DFT results

We ran r2SCAN on HSE06 geometries on a substitutional B dopant paired with interstitial Si (B$_{\mathrm{Si}}$–Si$_{\mathrm{i}}$) in Si (charge 0, spin 1/2, about Cs symmetry, nucleus: Si with 4 Si at 2.33 to 2.36 Å, 3.25 Å from the atom with the most spin) (remark: this charge is never the stable one) and found that its net spin on the atom (in its Voronoi cell) is 0.138 electrons.